Simulation summary

[HLE17] RuOsP4 (No. 10): hole effective mass (harmonic mean over directions) = 0.329 m₀